Computed values

[r2SCAN] HfN (Fm-3m), Nb migration by the vacancy mechanism, on Hf's site, paired with a vacancy of Hf (remark: not checked against measurements; activation energies built on it missed their lab check): migration barrier (in all three dimensions) = 4.56 eV, top of the highest hop in which the guest moves (above the lowest guest-vacancy pair) = 4.56 eV
[rev-vdW-DF2//r2SCAN+rVV10] clean GaAs (110) facet, reaction N (adatom) + As (top layer) → N (top layer) + As (adatom) (incorporation of an adatom), surface cell area 1.35 nm² (remark: not checked against measurements; includes a rearrangement of the surface): incorporation energy (negative if favourable) = -0.77 eV
[harmonic transition-state theory on rev-vdW-DF2] the reaction HCHO* → HCO* + H* on Ru(0001) precovered with 3.1 Me-amd per nm², 1.59 nm² cell, Me-amd: N,N'-dimethylacetamidinate (remark: this method missed its lab check on clean surfaces' barriers; any barrier to entering the layer is left out): log10 of the reaction probability per collision from the gas (300 °C, if the layer doesn't block it) = 0.0
[HSE06 on r2SCAN geometries] single Ni impurity in OSG (SiCOH) with a CH3/Si ratio of 1, charge state +2, EF at midgap, averaged over the lowest-energy site of each cell (remark: not checked against measurements; the glass is a bond-switching model): solution energy (against a free Ni atom) = 0.44 eV
[r2SCAN molecular dynamics] Si(111), with one H on each top Si atom, after 7.8 exchanges per nm² of H for F, one impact of a neutral 50 eV Ar atom, incident along the normal, aimed at a point 0.1 Å from the highest Si atom, on a line that passes 0.10 Å from F 1.6 Å above the top and 0.10 Å from Si at the top, slab at 0 K (remark: the slab is thin for this impact; one trajectory, not a mean): greatest depth of the Ar (below the host's highest atom, negative above it) = -2.11 Å
[r2SCAN] amorphous In-Zn mixed oxide with a molar In-to-Zn ratio of 5:1, H atom (of a hydroxyl; nearest O at 0.974 and 1.77 Å; its O has Zn at 1.97 Å (which has 5 O), In at 2.18 Å (5 O)) at interstitial H (charge -1; as a hydroxyl; nearest metals Zn at 2.5 Å, In at 2.6 Å, In at 2.6 Å, In at 2.7 Å and In at 3.1 Å) (remark: such values missed their lab check, which had only other elements; a learned potential made the glass; it may ionize in a larger cell; metals trap two of the electrons, and in HSE06 such forms are almost never as stable as charge +1; includes a lasting rearrangement of the glass): quadrupole coupling C_Q of ²H = 0.256 MHz, field-gradient asymmetry η = 0.11
[r2SCAN molecular dynamics] low-quartz SiO2(0001) with 9.7 geminal silanols per square nanometre, in which 9.7 OH per square nanometre have been exchanged for F, one impact of a neutral 25 eV Ar atom, θi = 0°, b = 1.19 Å from F at +1.3 Å and 1.39 Å from Si at 0 Å relative to the top, T_slab = 0 K, depth positive below the host's top atom and negative above (remark: one trajectory, not a mean): depth of the projectile (at 1.2 fs) = -4.33 Å, depth of the projectile (at 7.1 fs) = -3.68 Å, depth of the projectile (at 13.1 fs) = -3.03 Å, depth of the projectile (at 19.3 fs) = -2.39 Å, depth of the projectile (at 20.7 fs) = -2.26 Å, depth of the projectile (at 26.5 fs) = -1.77 Å
[HSE06-D3//r2SCAN+rVV10] SiH2(NHtBu)2 adsorbed on bare Cu2O(111), coverage 0.81 per nm², reacted: split into SiC8H21N2 (on Cu and O) and OH (with O from the surface, unbound), 1 Si-H bond opened (remark: not checked against measurements; other products may be lower): reactive adsorption energy from the gas (negative if exothermic) = -3.23 eV
[HSE06 on r2SCAN geometries] amorphous In2O3, In atom (bonded to 6 O; 3.67 Å from the defect) at an O vacancy (charge 0; the missing O was bonded to 4 In; nearest metals In at 1.7 Å, In at 2.0 Å, In at 2.3 Å, In at 2.7 Å and In at 3.4 Å) (remark: such values missed their lab check, which had only other elements; a learned potential made the glass): quadrupole coupling C_Q of ¹¹⁵In = 138 MHz
[one-shot HSE06 on r2SCAN+rVV10 orbitals and geometries] 6-cation-layer rutile (P42/mnm) SnO2(110) slab in vacuum, 1 Zn_Sn and 1 V_O in a bare 2×1 cell of 43 Å², dopants in the first subsurface cation layer (remark: not checked against measurements): solution energy (taking up wurtzite ZnO and giving off rutile SnO2) = 2.145 eV per Zn
[r2SCAN+rVV10] 4H-SiC(000-1):F (1 F per top C), etch step (*Si)3CF + HF(g) → (*Si)2CHF + *SiF (HF breaking the C-Si back bond), 0.98 nm² supercell (remark: this method missed its lab check on barriers; on the hexagonally stacked one of this polytype's two terraces; other bonds change too): activation barrier (from the adsorbed state) = 2.83 eV, transition-state energy (relative to the separated reactants) = 2.72 eV, reverse barrier = 0.63 eV, overall barrier (largest rise from any state to a later one) = 2.83 eV
[r2SCAN] monoclinic zirconium oxide (P2_1/c), Ti atom occupying a Zr lattice site paired with a N atom occupying an O lattice site, net charge -1, at the O lattice position having 4 Zr atoms 2.15 to 2.27 Å away: Bader charge of Zr (one atom 3.0 Å from the defect's centre) = 2.63 e, Bader charge of O (one atom 3.1 Å from the defect's centre) = -1.27 e, Bader charge of O (one atom 3.2 Å from the defect's centre) = -1.30 e, Bader charge of O (mean over 2 atoms 3.4 Å from the defect's centre) = -1.30 e, Bader charge of O (one atom 3.5 Å from the defect's centre) = -1.36 e, Bader charge of O (one atom 3.7 Å from the defect's centre) = -1.36 e
[ωB97M-V/C-PCM//B3LYP-D4] hydrolysis of B-N in B(NH2)(OH)-NHB(NH2)2 (boron nitride cluster model) in aqueous solution, +3 explicit H2O, pure H2O, associative (remark: this method missed its lab check; the change with temperature is unreliable): log10 of the Eyring rate per bond in s⁻¹ (80 °C, in pure water) = -2.1, log10 of the Eyring rate per bond in s⁻¹ (160 °C, in pure water) = -1.2
[binary-encounter-Bethe (BEB) theory on G0W0 levels//ωB97X-D3(BJ)] gaseous Mo(C4H6)(CO)2, name: (butadiene)dicarbonylmolybdenum (remark: not checked against measurements): electron-impact ionization rate coefficient (Maxwellian electrons, kT = 2 eV) = 1.6e-15 m³/s, electron-impact ionization rate coefficient (Maxwellian electrons, kT = 3 eV) = 8.5e-15 m³/s, electron-impact ionization rate coefficient (Maxwellian electrons, kT = 5 eV) = 4.2e-14 m³/s, electron-impact ionization rate coefficient (Maxwellian electrons, kT = 10 eV) = 1.8e-13 m³/s
[transition-state theory with Eckart tunneling on r2SCAN-D4//ωB97X-D3(BJ)] gas-phase reaction W(OH)Cl5 + H2O → W(OH)2Cl4 + HCl (remark: the same calculation in ωB97M-V missed its lab check on rates): log10 of the rate constant in cm³ molecule⁻¹ s⁻¹ (100 °C, high-pressure limit) = -22.3, log10 of the rate constant in cm³ molecule⁻¹ s⁻¹ (200 °C, high-pressure limit) = -20.6, log10 of the rate constant in cm³ molecule⁻¹ s⁻¹ (300 °C, high-pressure limit) = -19.4, log10 of the rate constant in cm³ molecule⁻¹ s⁻¹ (400 °C, high-pressure limit) = -18.6
[RPBE on r2SCAN geometries] Ti3SiC2 (P63/mmc), V on Ti's site, the lowest of the inequivalent sites (remark: not checked against measurements): solution energy (against bulk V and bulk Ti) = 0.58 eV
[r2SCAN] WC (P-6m2), WC-type structure, in biaxial tension in (11-20), equal strains in the plane, free along its normal (remark: past the first instability in r2SCAN): stiffness of the softest long-wavelength acoustic wave (at 12% biaxial strain) = -405.4 GPa
[r2SCAN+rVV10] hydroxylated monoclinic HfO2(-111) slab carrying 2.3 bridging and 2.3 terminal OH groups per square nanometer, band of the antisymmetric C-F stretch of CF bonded to C and two F (the lower in wavenumber of 2 such; one mode per cell) at the reacting site after the step OH* + CF3COOH → O2CCF3* + H2O, 1.3 nm² supercell (remark: the product may have lower forms): mean length of the stretching bonds = 1.348 Å, Cartesian force constant between the bond's two atoms (along the bond) = 23.6 eV/Å²
[HSE06-D3(BJ)//r2SCAN+rVV10] Ge(100)-(2×1) with mixed SH/H termination, one SH and one H on every dimer, all SH on a common side of the row, etch step (*Ge)2(*GeH)Ge(SH) + H2O(g) + H2O(g) → (*Ge)(*GeH)Ge(OH)(SH) + *GeH + H2O(g) (H2O breaking the Ge-Ge back bond, with a second H2O as the proton's relay), Ge site with initial Ge–S 2.26 Å and Ge–Ge 2.45/2.46/2.50 Å, 1.28 nm² cell (remark: not checked against measurements): co-adsorption energy of both molecules before reaction (negative if bound) = -0.92 eV, reaction energy (from the separated reactants to the separated products) = 0.85 eV, reaction energy (from the separated reactants to the separated products, at the best site found) = 0.67 eV, reaction energy (from the separated reactants to the adsorbed products, before desorption) = 0.34 eV
[optB88-vdW//rev-vdW-DF2] RhCl2 adsorbed on Al/Rh-terminated RhAl(110) precovered with 5.9 AlCl per nm², 1.01 nm² cell (remark: the same calculation in rev-vdW-DF2 missed its lab check on clean surfaces; the layer rearranges into a higher form than its reference, and a lower one may exist; an adsorbed state may be short-lived): formation energy (against Rh(s), HCl(g) and H2(g)) = 0.07 eV, change in adsorption energy from the clean surface (positive if weaker) = 1.84 eV
[r2SCAN ΔSCF on r2SCAN+rVV10 geometries] hydroxylated α-Al2O3(0001) (15.3 bridging OH/nm²), O atom (in a molecule with no bond to the surface; bonded to H and O; accepting an H bond from O) of intact adsorbed H2O2, areal coverage of 0.73 per square nanometer (remark: less sure, as electrons probably drifted into a level that the hole pulls down): core-level O 1s binding energy (from the vacuum level of the adsorbate-free surface, calibrated to one measured line) = 539.06 eV, core-level O 1s binding-energy shift (relative to the substrate's own line) = 4.82 eV, final-state (screening) part of the O 1s shift (relative to the substrate's own line) = 1.17 eV
[LC-ωPBE-D3(BJ)/SMD//B3LYP-D4] the aqueous cleavage of the Si-O bond of SiF3-OSi(OH)F2 (a cluster model of SiO2) by water (helped by H3PO4), 3 further explicit waters, etchant at 1 mol/L, associative path (remark: this method missed its lab check; the change with temperature is unreliable; a lower path may exist): log10 of the Eyring rate per bond in s⁻¹ (80 °C, 1 mol/L of etchant) = 4.5, log10 of the Eyring rate per bond in s⁻¹ (160 °C, 1 mol/L of etchant) = 4.7
[harmonic transition-state theory on optB88-vdW//rev-vdW-DF2] reaction Rh(C2H4)2(Cp)* → Rh(cyclo[CCHCHCHCH])(C2H4)2* + H* on Rh(111) (remark: the same calculation in rev-vdW-DF2 missed its lab check on barriers; an adsorbate's ring lies on the surface, and has nearly left its metal): log10 of the backward rate constant in s⁻¹ (300 °C, per site at unit coverages) = -6.3
[PBE0-D3(BJ)//ωB97X-D3(BJ)] gas-phase protolysis NbH3Cp2 + HI → NbH3CpI + CpH (remark: the same calculation in ωB97M-V missed its lab check on transition metals' reaction enthalpies): reaction enthalpy at 298 K = 88.5 kJ/mol